We ran MACE-MPA-0 (machine-learned potential) on Cd2IrSr2 (space group C2/m, #12) and found that its compression modulus is 35 GPa.
We ran MACE-MPA-0 (machine-learned potential) on Ti2WHf3 (space group P4/mmm) and found that its volume is 20 Å³/atom.
We ran r2SCAN on In2Co2Y3La (space group Cm, #8) (+2% biaxial strain in (001), no Poisson relaxation) and found that its mean nearest-neighbor separation is 2.651 Å, its smallest first-neighbour distance of lanthanum is 2.513 Å and its longest center-to-vertex distance in the La coordination polyhedron is 2.513 Å.
When C10H6Se2 (space group P-1, #2) is calculated with HSE06+D3, the me* is 1.42 m0.
When Mo11W (space group Immm, #71) (strained +3.6% in shear between [001] and [010]) is calculated with EAM (force field), the energy relative to the unstrained structure is 7.406 meV/atom and the τ is 4.219 GPa.
When AlTa2HfC4 (space group P1, #1) is calculated with rMS-RPBEl, the density of states within about 0.4 eV of the Fermi energy is 0.174 states/eV per atom.
We ran r2SCAN on Rb2TeCl4Br2 (space group I4/mmm) and found that its me* is 0.53 m0.
When Fe2SrBa3Se9 (space group P3m1, #156) (6 GPa) is calculated with SOGGA (remark: not the ground state), the density of states within about 0.4 eV of the Fermi energy is 0.810 states/eV per atom, the spin polarisation in the vicinity of the Fermi level is -6.51 % and the maximum spin magnetic moment on a single atom is 2.431 μB.
When Co7Sn (space group Fm-3m) is calculated with r2SCAN, the volume is 12 Å³/atom.
When OCl2 (space group I41/amd) (at 1 GPa) is calculated with GLLB-SC, the me* is 1.23 m0.
We ran r²SCAN+SOC on GaAlAs2 (space group P3m1) and found that its volume is 23 Å³/atom.
When Bi3NbO7 (space group C2221) (+1.6% biaxial strain in the (010) plane) is calculated with r2SCAN, the lattice parameter a is 8.011 Å, the cell length b is 10.76 Å, the cell length c is 7.736 Å, the calculated density is 8.283 g/cm3, the mean nearest-neighbor separation is 2.133 Å and the smallest first-neighbour distance of oxygen is 1.904 Å.